Simulation summary

According to HISS, Pd substituting for Cu (Pd_Cu) in La3Cu2Zn7 (C2/m, No. 12) (1 in every 6 substituted) has a density of electronic states g(E) within roughly 0.4 eV on either side of the Fermi level of 0.482 states/eV per atom.
According to r²SCAN, a neutral vacant Zn site (Va_Zn) (site 3 of 4) in CdZn2Se2Te (Cm, No. 8) (36-atom cell, μi = μi(pure element)) has a defect formation enthalpy ΔHf of 3.33 eV.
According to PBEsol, a neutral Pt-on-Sc antisite (Pt_Sc) in ScPt4Al3 (R-3m, No. 166) (32-atom simulation cell) has a density of electronic states g(E) within roughly 0.4 eV on either side of the Fermi level of 0.321 states/eV per atom.
According to r²SCAN+SOC, a (100)-oriented Pd5Se surface (C2/m, No. 12) (thickness t = 15.4 Å) has a surface energy per unit area of 1.34 J m⁻².
According to r²SCAN, a (101)-oriented YScAs surface (P4/nmm, No. 129) (thickness t = 7.2 Å) has a density of electronic states g(E) within roughly 0.2 eV on either side of the Fermi level of 0.991 states/eV per atom.
According to r²SCAN, Ag5Cu4 (P31m, No. 157) has an enthalpy of formation of 0.12 eV per atom.
At the LDA level, LaYAgZn (P4mm, No. 99) shows a density of electronic states g(E) within roughly 0.4 eV on either side of the Fermi level of 0.935 states/eV per atom.
According to PBEsol, WIr8 (I4/mmm, No. 139) has an enthalpy of formation of -0.16 eV per atom.
According to PBEsol, a (11-20)-oriented Mg4RhAu2Ag surface (R-3m, No. 166) (thickness t = 4.5 Å) (remark: doubtful) has a density of electronic states g(E) within roughly 0.2 eV on either side of the Fermi level of 0.507 states/eV per atom.
According to r²SCAN+rVV10, Pd2NiAu (P4/mmm, No. 123) has a density of electronic states g(E) within roughly 0.2 eV on either side of the Fermi level of 0.739 states/eV per atom, a mean Fermi velocity ⟨vF⟩ of 3.879 10⁵ m/s, a spin polarization ratio near the Fermi energy of -66.03 % and a largest atomic spin magnetic moment of 1.106 μ_B.
At the AM05 level, V16CdIr15 (I4/mmm, No. 139) shows a density of electronic states g(E) within roughly 0.4 eV on either side of the Fermi level of 0.968 states/eV per atom.
At the HSE06 level, a (10-10)-oriented Ba2Au6ZnGa surface (R-3m, No. 166) (thickness t = 7.9 Å) (remark: doubtful: it includes the strain energy of another functional's geometry) shows a surface energy per unit area of 0.60 J m⁻².
At the PBEsol level, Pt3Cu2 (P-3m1, No. 164) shows a density of electronic states g(E) within roughly 0.4 eV on either side of the Fermi level of 0.839 states/eV per atom.
At the optB88-vdW level, YLuW2N6 (C2/c, No. 15) (remark: doubtful: it includes the strain energy of another functional's geometry) shows an alloy formation enthalpy from the C2/c parent compounds YWN3 and LuWN3 of 12.38 meV/atom.
According to PBEsol, a neutral Ag vacancy in YScAgIn (F-43m) (32-atom cell, from the pure elements) has a defect formation enthalpy ΔHf of 1.34 eV.
According to OFR2, Mo2WPt6Cu2Ni (Amm2) has a density of electronic states g(E) within roughly 0.4 eV on either side of the Fermi level of 0.825 states/eV per atom.